DFT results

Within HSE06, SrSn2Bi (P4/mmm) is found to have an atomic volume of 30 Å3/atom.